With transition-state theory on r²SCAN+rVV10, we obtain for the reaction [C4H9S]* + TaCl5 → Cl* + [C4H9S]TaCl4 at a full inhibitor layer of butanethiol (bound by BuSH → C4H9S* + ½ H2; 5.9 per nm²) on bare Mo(110) (1.54 nm² cell, gas at 10 Pa) (remark: not checked against measurements; an inhibitor lifts off the surface, over an unknown barrier; from a constrained structure, not a true saddle; includes a rearrangement of the surface; the separated products may be too high; the top may be a constrained point on the way into the layer; with estimated vibrations) a log10 of the net rate per site in s⁻¹ at 250 °C, ignoring competing reactions of -14.2, a log10 of the net rate per site in s⁻¹ at 400 °C, ignoring competing reactions of -11.1 and a log10 of the net rate per site in s⁻¹ at 550 °C, ignoring competing reactions of -9.1. With DFT-HSE06, we obtain for a pair made of a substitutional nitrogen dopant and a substitutional germanium dopant in diamond cubic Si in Fd-3m, #227 (charge 0, spin 1/2, about C3v symmetry, nucleus: Si with 4 Si at 2.35 to 2.36 Å, 7.8 Å from the atom with the most spin, mean of 3 alike) (remark: sensitive to the k-mesh; rough, as it's sensitive to the k-mesh; the isotropic part lacks core polarization) an A_iso(²⁹Si) of -4.60 MHz and a b(²⁹Si) (A∥ = a + 2b) of -0.19 MHz. With ωB97M-V/C-PCM//B3LYP-D4 with no outer waters and a literature proton hydration energy, we obtain for the proton dissociation step [Ga(HO2)(H2O)5]^2+ <=> [Ga(HO2)(OH)(H2O)4]^+ + H^+ in water (ligand, in any protonation state: peroxide) (remark: the same calculation in ωB97M-V/SMD missed its lab check) a pKa value at 25 °C of -6.9. With r²SCAN with semicore states, we obtain for an In atom (bonded to 5 O at 2.12 to 2.24 Å) in low-density a-InGaZnO4 (ρ = 4.75 g/cm³) (undefected host, quenched structure no. 7) (remark: such values missed their lab check, which had only other elements; a learned potential made the glass) a ¹¹⁵In quadrupole coupling C_Q (eQV_zz/h) of -169 MHz. With DFT-HSE06, we obtain for P42/nmc tetragonal ZrO2 containing 3.12% scandium and 3.12% niobium on the metal sites (zero external stress, random alloy modelled by one Zr30ScNbO64 SQS) (remark: the same calculation in r2SCAN+rVV10 missed its lab check) a one third of the trace of the static dielectric tensor at fixed strain of 54.9, a lowest principal static κ at fixed strain of 18.7, an intermediate principal component of the static permittivity tensor (clamped) of 72.7 and a maximum principal value of the clamped static dielectric tensor (constant strain) of 73.4. With r²SCAN+rVV10, we obtain for Zr(NEtMe)4 adsorbed on amorphous SiO2 with 4.1 OH per nm² (undissociated, 0.69 molecules/nm²) (remark: one small patch, and a learned potential made the glass; the surface is metastable, as it has a lower form; at best metastable, as a reacted form is lower in r2SCAN+rVV10) a net Bader charge of the adsorbate of 0.21 e and an E_vac(after adsorption) − E_vac(before adsorption) of -0.91 eV. Calculations on the reaction Si-N + H2O → Si-OH + H-N of one molecule with one Si-N bond in amorphous Hf2Si2O5N2 network (at one 1.78 Å bond picked for a low transition state and for a low product, with the attacked Si bonded to 3 O and 1 N, and the leaving N to 3 Si at angles of 116° and 120° to the bond, in the product) with r²SCAN+rVV10 (remark: a learned potential made the glass) yield a Bader charge on the attacked Si atom of 3.25 e, a leaving N Bader charge of -2.04 e, a Bader charge on the O atom of the molecule of -1.51 e and a net Bader charge on the transferring H of 0.51 e. Calculations on OCHNCH(O)CO on the (111) surface of copper with rev-vdW-DF2 (remark: some starts fell apart, so it may be short-lived) yield a longest C-N bond length in the adsorbate of 1.43 Å. Calculations on an O atom (bonded to 2 In and 2 Ga; 3.33 Å from the defect) at interstitial H (charge -1; as H on metal; nearest metals In at 1.8 Å, Zn at 1.9 Å, Ga at 2.7 Å, In at 2.9 Å and In at 3.3 Å) in amorphous indium gallium zinc oxide with an atomic ratio of In:Ga:Zn = 3:1:1 with HSE06 on r²SCAN geometries (remark: such values missed their lab check; a learned potential made the glass; usually not the lowest form at this charge; the sign means little, as η is near 1) yield a ¹⁷O quadrupolar coupling constant C_Q of -1.61 MHz. Calculations on hydroxylated α-Al2O3(0001) with 15.3 bridge-bonded OH per nm², in which 15.3 OH per nm² have been substituted by F (surface area of 1.37 nm² per cell) with r²SCAN+rVV10 yield a Bader charge state (average net charge) of newly added F attached to 2 Al of -0.89 e and an average F–Al bond length of added F bonded to 2 Al of 1.801 Å. With DFT-PBEsol, we obtain for a 3-atom Al cluster on bare cubic TaN(100), distorted (lowest form found, unreacted with the surface) (remark: the same calculation in r2SCAN+rVV10 missed its lab check; a soft, vacancy-free slab, unlike the real crystal) a binding energy per atom relative to isolated adatoms (positive = bound) of 0.25 eV, a dissociation energy for loss of one atom as an isolated adatom of 0.28 eV, a formation energy per atom with respect to bulk metal of 0.20 eV and an energy released per atom on forming the adsorbed cluster from free gas-phase atoms (positive if exothermic) of 3.61 eV. Calculations on the isolated neutral Li–Ba diatomic system (lowest-energy electronic solution found) with scalar-relativistic r²SCAN yield an E_HOMO at R = 0.35 Å of -2.36 eV, an E_HOMO at R = 0.4 Å of -1.54 eV, an E_HOMO at R = 0.45 Å of -2.91 eV, an E_HOMO at R = 0.5 Å of -2.49 eV, an E_HOMO at R = 0.6 Å of -2.91 eV and an E_HOMO at R = 0.7 Å of -2.97 eV. Calculations on randomly placed Cl atoms on C sites in TiC in Fm-3m (2.9 per 100 lattice sites, or 6% of the C sites) with DFT-PBEsol yield a typical nearest-neighbour Cl–Cl separation of 4.65 Å, a typical distance d(Cl–C) to the closest C atom of 3.03 Å, a typical distance d(Cl–Ti) to the closest Ti atom of 2.34 Å, a typical nearest-neighbour C–C separation of 3.04 Å, a typical distance d(C–Ti) to the closest Ti atom of 2.14 Å and a typical nearest-neighbour Ti–Ti separation of 2.94 Å. With r²SCAN ΔSCF on r²SCAN+rVV10 geometries, we obtain for a surface Ir atom (bonded to 9 Ir, and to Cl of the adsorbate; level with the adsorbate-free surface's top heavy atom; one of 6 alike) beside reacted SOCl2 (split into OS (on Ir) and 2 × Cl (on Ir)) on clean Ir(111) surface (0.98 nm⁻² coverage) (remark: other products may be lower) an Ir 4f7/2 core-level binding energy relative to EF (calibrated against one experimental peak) of 60.43 eV, an Ir 4f7/2 core-level shift with respect to the substrate line of -0.38 eV, an initial-state term of ΔEB(Ir 4f7/2) relative to the substrate line of -0.38 eV and a final-state component of the Ir 4f7/2 CLS (referenced to the substrate line) of 0.00 eV. Calculations on an N atom (bonded to N, and to Hf of the surface) of intact adsorbed N2O on a-HfO2 with OH coverage of 6.7 nm⁻² (0.84 nm⁻² coverage) with PBEsol ΔSCF on r²SCAN+rVV10 geometries (remark: not checked against measurements; one small patch, and a learned potential made the glass; less sure, as electrons probably drifted into a level that the hole pulls down) yield a N 1s BE shift (reference: N attached to N in N2O vapor) of -1.94 eV. Calculations on GaN (wurtzite), Mg content 33.3% and Ta content 16.7% of cation sites (zero stress, single Ga24Mg16Ta8N48 SQS, homogeneous polarization switching via the nonpolar h-BN-like phase) with DFT-r2SCAN (remark: not checked against measurements) yield a ferroelectric switching barrier of 124.6 meV per formula unit, an energy offset of the reversed-polarization state from the starting state, without dopant migration of -7.1 meV per formula unit and a half the switched polarization along c of 117.8 μC cm⁻².